First-principles data

With ωB97M-V/C-PCM//B3LYP-D4, we obtain for the aqueous cleavage of the Si-C bond of Si(OH)3-CH2Si(OH)3 (a cluster model of SiC or SiCO) by water (3 further explicit waters, in pure water, associative path) (remark: this method missed its lab check; in ωB97M-V/SMD it lies below a neighboring minimum, so is no barrier from that side) a Gibbs energy change at 25 °C on going from the separated reactants to transition state 1 (Si-O formation accompanied by 2 H transfers) of 102.5 kJ/mol.
With DLPNO-CCSD(T)/CBS//B3LYP-D4 plus ωB97M-V/SMD solvation, we obtain for the reaction of the NH2O⁻ ion with SiH2(GeH3)-H (a cluster model of SiGe) in water that breaks the Si-H bond (plus 3 explicit H2O, etchant conc. 1 M, proceeding associatively) (remark: this method missed its lab check; the vibrations don't confirm a saddle) a ΔG_TS1 relative to the sum of the isolated reactants (Si–O bond making, T = 25 °C) of 33.6 kJ/mol.